First-principles data

| compound | space group | theory | electronic density of states near the Fermi level (within about 0.2 eV) [states/eV per atom] | modulus of rigidity (Hill average) [GPa] | aggregate Young's modulus Y (VRH) [GPa] | C11 [GPa] | C12 [GPa] | C13 [GPa] |
|---|---|---|---|---|---|---|---|---|
| SnWS3Se | P3m1 | rVV10 | 0.320 | 24.28 | 61.35 | 133.8 | 35.11 | 16.57 |